Simulation summary

formula & case & theory & Φ (with adsorbate) [eV] \\
\hline
pristine copper (100) substrate & intact adsorbed HfCp(NMe2)3, surface coverage 0.99 nm⁻² & r2SCAN on r2SCAN+rVV10 geometries & 2.91 \\